Calculated properties

Crystal	Space group	Case	Method	Remark	Result
monoclinic niobium tungsten sulfide NbWS4	Cm	-	optB88-vdW	-	density of states within about 0.2 eV of the Fermi energy 0.494 states/eV per atom
orthorhombic Co-Mo compound CoMo2	Fmmm	-	DFT-PBEsol	-	density of states within about 0.2 eV of the Fermi energy 0.577 states/eV per atom; avg. Fermi velocity vF 4.915 10⁵ m/s; isotropic shear modulus μ (Hill approximation) 85.05 GPa; Young's modulus (Voigt–Reuss–Hill average) 231.6 GPa; ν (Hill average) 0.361; longitudinal sound velocity vl (polycrystalline) 6.167 km s⁻¹
rock-salt EuS	Fm-3m	+0.8% uniaxial strain along [111]	DFT-PBE	doubtful	density of states within about 0.2 eV of the Fermi energy 0.723 states/eV per atom; near-EF spin polarization 83.05 %
AgCuPdAl	F-43m	-	LAK	-	density of states within about 0.2 eV of the Fermi energy 0.322 states/eV per atom; avg. Fermi velocity vF 11.17 10⁵ m/s